Calculated properties

compound; system; theory; remark; result; experimental value
a shorted capacitor of tetragonal (P4mm) PbZr0.5Ti0.5O3 (001) between Cr(001) electrodes; 17 cation planes thick, ending in (Zr,Ti)O2, ordered alloy, bcc Cr strained to fit the film, abrupt single-domain model; PBEsol on r2SCAN+rVV10 geometries; "not checked against measurements; carriers spilled into the film in r2SCAN+rVV10, so barriers and fields reflect a pinned band edge, not the interface"; out-of-plane internal field E_int in the film (positive if parallel to the polarization) -1.7 MV/cm; -
Ge; substitutional cadmium impurity, charge-state-specific ground-state geometry; DD-r2SCAN; -; "(0/-1) charge transition level above the VBM 0.07 eV; d(E_T − E_V)/dp, 0/-1 level 2 meV/GPa; linear pressure coefficient of E_CBM − ε(0/-1) 47 meV/GPa"; Ge (Fd-3m): defect level above the valence band = 0.06 eV (for Cd, acceptor, first ionization level (E1))
the aqueous reaction Si(NH2)(NHSiH3)3 + H2O2 → SiH3(NH2) + Si(NH2)(OOH)(NHSiH3)2; undissociated molecules at 1 mol/L in pure water, no explicit solvent; PBE0-D3(BJ)/SMD//B3LYP-D4; checked against only a few measurements; reaction free energy at 25 °C -18.2 kJ mol⁻¹; -
bare Ru(10-10); ordered monolayer of the phosphonic acid C4H11O3P (R-PO(OH)2 → RPO3H* + ½ H2, R = butyl); optB88-vdW on rev-vdW-DF2 geometries; "not checked against measurements; a small difference, which magnifies errors"; energy change per molecule added on taking the packing density from 3.49 to 4.36 per nm² (negative if energy is released) -3.2 eV; -
cubic In₂O₃; silicon at the oxygen position, q = +4, Si relaxed into a vacancy–Si_i-like complex, phonon–electron scattering omitted, n_def = 1 × 10^20 cm^-3; HSE06 (partly with r2SCAN force constants) + T-matrix and Boltzmann transport; the same calculation in r2SCAN missed its lab check on dopants that give free carriers; "mean phonon-defect scattering rate at 0.5 THz (mass perturbation only) 0.00016 ns⁻¹; mean phonon-defect scattering rate at 1 THz (mass perturbation only) 0.0025 ns⁻¹; mean phonon-defect scattering rate at 1.5 THz (mass perturbation only) 0.012 ns⁻¹; mean phonon-defect scattering rate at 2 THz (mass perturbation only) 0.038 ns⁻¹; mean phonon-defect scattering rate at 3 THz (mass perturbation only) 0.15 ns⁻¹; mean phonon-defect scattering rate at 4 THz (mass perturbation only) 0.18 ns⁻¹"; -
Gd:HfO₂ in the antipolar Pbca phase, 6.25 cation% Gd, with compensating V_O on 1.56% of O sites; coherent with the (111) plane of the polar phase at +1% biaxial strain, in its own most stable orientation, one SQS supercell (Hf₃₀Gd₂O₆₃); r²SCAN; not checked against measurements; "smallest pseudocubic lattice constant 5.082 Å; pseudocubic lattice parameter b_pc, with a_pc ≤ b_pc ≤ c_pc 5.108 Å; longest pseudocubic axis 5.262 Å"; -
indium gallium oxide (amorphous, 1 In per 2 Ga); "Ga atom (with a share of the trapped electrons; neighbours O at 1.86, 2.02 and 2.02 Å; nearest metal In at 2.64 Å; 4.79 Å from the defect) at interstitial H (charge -1; as a hydroxyl; nearest metals Ga at 2.4 Å, Ga at 2.5 Å, Ga at 2.8 Å, In at 2.9 Å and In at 3.2 Å)"; r2SCAN ΔSCF; "not checked against measurements; a learned potential made the glass; metals trap two of the electrons, and in HSE06 such forms are almost never as stable as charge +1; includes a lasting rearrangement of the glass; without the cell's charged background, about 0.2 eV higher per unit of positive charge"; XPS chemical shift ΔE_b of the Ga 2p level relative to its mean in the defect-free film -0.13 eV; -
Me-amd* + NH₃* → HMe-amd* + NH₂* on the Co(0001) surface; HMe-amd: N,N'-dimethylacetamidine, Me-amd: N,N'-dimethylacetamidinate; RPBE//rev-vdW-DF2; -; E_a relative to separately adsorbed reactants 1.21 eV; -